First-principles data

- amorphous SiO<sub>2</sub> with 4.1 OH/nm², loss peak (mostly the O-H stretch of OH bonded to Si; the higher in wavenumber of 2 such) in the infrared difference spectrum (after less before, reacting groups only, field normal to the surface, 20 cm-1 line width) of the step O-H* + Si(nPr)(OMe)3 → O-Si(OMe)3* + C3H8, cell area 1.5 nm²: r2SCAN+rVV10 (remark: not checked against measurements; one small patch, and a learned potential made the glass; the product may have lower forms) I<sub>IR</sub> lost per cell (one line of equal height) 60 km/mol
- otherwise clean Si(001)-2×1, loss peak (mostly the Si-H stretch of SiH bonded to three Si) in the infrared difference spectrum (after less before, reacting groups only, field normal to the surface, 20 cm-1 line width) of the step Br* + H* → HBr(g) (at the two atoms of one dimer (Si-Br and Si-H)), 2.4 nm² cell: r2SCAN+rVV10 (remark: not checked against measurements; the product may have lower forms) I<sub>IR</sub> lost per cell (one line of equal height) 11 km/mol
- (0001) face of beta-Si<sub>3</sub>N<sub>4</sub> carrying 6.0 NH<sub>2</sub> sites and 6.0 NH sites per nm², loss peak (mostly the antisymmetric N-H stretch of weakly hydrogen-bonded NH2 bonded to Hf and Si) in the infrared difference spectrum (after less before, reacting groups only, field normal to the surface, 20 cm-1 line width) of the step N-H* + N-HfCl3* → (N)2HfCl2* + HCl (earlier: HfCl4 binds at N-H and loses Cl as HCl), cell area 1.5 nm²: r2SCAN+rVV10 (remark: not checked against measurements; the product may have lower forms) I<sub>IR</sub> lost per cell (one line of equal height) 9.4 km/mol